First-principles data

Ba2H2BrCl3 [Pm] by DFT (r2SCAN) => VRH shear modulus G 9.62 GPa, Hill-averaged Young's modulus 26.15 GPa, energy of mixing ΔE_mix (reference states: BaHBr2 and BaHCl2, both in space group P2/m) 7.171 meV/atom, isotropic Poisson ratio (VRH) 0.360, longitudinal sound speed in the polycrystalline material 3.449 km s⁻¹, aggregate shear-wave velocity VS 1.614 km s⁻¹
AcOH [R-3m] by MACE-MPA-0 (machine-learned potential) => mean atomic volume 18.2 Å3/atom
TiNi2Al5 [I4/mmm], (100) surface, 5.9 Å film by r2SCAN+rVV10 => γ_surf 2.08 J/m2
Sn3PtS7Te [R3m], neutral S vacancy (site 2 of 3), 24-atom cell, from the pure elements by DFT (r2SCAN) => defect formation energy 1.64 eV
CoAs2O6 [P-31m], (10-11)-oriented surface, 9.1-Å-thick slab by DFT (r2SCAN) (remark: not the ground state) => γ_surf 1.02 J/m2
Al3AsSb2 [I-4m2], (100) surface, 6.4 Å film by HISS (remark: doubtful: it includes the strain energy of another functional's geometry) => γ_surf 0.77 J/m2
TlSe-type KInS2 by hybrid DFT (HSE06) => calculated widest band gap in the vicinity of the Fermi level 3.281 eV, calculated HOMO-LUMO energy gap ΔEHL 3.281 eV
Pt3Au [Pmmm], (110)-oriented surface, 6.9-Å-thick slab by r2SCAN+SOC => electron work function 5.65 eV
Sr3AuSn3 [P-1], point defect Va_Sn⁰ (next to 2 Sn), 28-atom host supercell, chemical potentials taken from the elemental phases by r2SCAN+D3(BJ)-ATM+SOC (remark: doubtful: it includes the strain energy of another functional's geometry) => defect formation energy 2.06 eV
Ba2InPbP [P21/m] by hybrid DFT (HSE06) => calculated band-gap energy 0.22 eV
Ti2MoCu [Fm-3m], point defect Va_Ti⁰, 32-atom host supercell, chemical potentials taken from the elemental phases by r2SCAN+D3(BJ) => defect formation energy 3.31 eV
SrLa4 [I4/mmm], (110) surface, 7.8 Å film by DFT (r2SCAN) => electron work function 2.71 eV
K2Li2HfSe4 [C2/m], (010) surface, 4.0 Å film by DFT (PBEsol) => γ_surf 0.30 J/m2
Ti4GaC2S [P-6m2], (11-20)-oriented surface, 4.7-Å-thick slab by DFT (PBEsol) => density of states N(E) averaged over approximately EF ± 0.2 eV 0.694 states/eV per atom
CrRh2Se4 [P-1], neutral Se vacancy (4-fold site), 28-atom cell by DFT (r2SCAN) => mean outward NN displacement Δr around the defect -0.011 Å, max. displacement of host atoms 0.121 Å
Na3CrO4 [I-42m], (100)-oriented surface, 5.0-Å-thick slab by hybrid DFT (HSE06) => electron affinity χ 1.52 eV